Computed values

WC run on NiPtSi (P4/nmm) finished: density of states within about 0.2 eV of the Fermi energy = 0.114 states/eV per atom
HSE run on V3B4 (Immm), uniaxial strain ε = +3% along [001] finished: density of states within about 0.2 eV of the Fermi energy = 0.281 states/eV per atom
r²SCAN run on YbPd3B2 (P6/mmm) (remark: doubtful: two programs disagree under PBEsol) finished: density of states within about 0.2 eV of the Fermi energy = 0.359 states/eV per atom
WC run on Ru3Ir (Pm-3m) finished: density of states within about 0.2 eV of the Fermi energy = 0.936 states/eV per atom, mean Fermi speed = 6.268 10⁵ m/s
LDA run on In2Pd6Sc (P-62m) finished: density of states within about 0.2 eV of the Fermi energy = 0.412 states/eV per atom
LDA run on zirconium ditelluride (R-3m) finished: density of states within about 0.2 eV of the Fermi energy = 0.312 states/eV per atom, mean Fermi speed = 4.607 10⁵ m/s, Hill shear modulus = 13.97 GPa, E_Hill = 36.72 GPa, c11 = 76.47 GPa, c12 = 18.66 GPa
rSCAN run on rutile-type PdF2 (P42/mnm), started as rutile finished: density of states within about 0.2 eV of the Fermi energy = 0.852 states/eV per atom
r²SCAN run on CV2 (P-3m1), -2% biaxial strain in the (11-20) plane (remark: doubtful: the average over energy may be far from the value at the Fermi level itself, and can even change the other way) finished: density of states within about 0.2 eV of the Fermi energy = 0.410 states/eV per atom